Calculated properties

Formula, Symmetry, System, Theory, Remark, Energy with respect to the ferromagnetically initialized state [meV per Ni atom]
Na3NiO2, No. 136, ferromagnetic (001) sheets with alternating magnetization, r2SCAN, doubtful: it includes the strain energy of another functional's geometry, 4.05
NiPt5, No. 123, ferromagnetic (110) sheets with alternating magnetization, r2SCAN, "doubtful: differences from other cells or methods may come from unequal k-meshes, smearings or other settings", 59.59
K2NiO4Pb, No. 10, spin polarisation off, WC, doubtful: it includes the strain energy of another functional's geometry, 634.3
NiO6Sr2Ta, No. 225, spin polarisation off, r2SCAN+rVV10, doubtful: it includes the strain energy of another functional's geometry, 416.1
L12 PtNi3, Pm-3m, spins alternating (111) planes, HSEsol, doubtful: it includes the strain energy of another functional's geometry, 100.3
Ni4PtZn, No. 65, spin polarisation off, r2SCAN, doubtful: it includes the strain energy of another functional's geometry, 58.78
LaNi2S4, No. 88, spin polarisation off, r2SCAN, "doubtful: the cells may differ in a second way, such as a distortion that only some of them made, so their differences needn't come from the stated change", 69.00
NiPt2, No. 71, ferromagnetic (001) sheets with alternating magnetization, RPA@PBEsol, doubtful: it includes the strain energy of another functional's geometry, 28.55
Au3Ni5, No. 119, spin polarisation off, HISS, doubtful: it includes the strain energy of another functional's geometry, 819.3
MgNiPt2, No. 123, ferromagnetic (100) sheets with alternating magnetization, LDA, doubtful: it includes the strain energy of another functional's geometry, 0.05
Ni5Pd, P4/mmm, no spin, LDA, doubtful: it includes the strain energy of another functional's geometry, 28.49
NiPt7, No. 225, spin polarisation off, BEEF-vdW, doubtful: it includes the strain energy of another functional's geometry, 96.86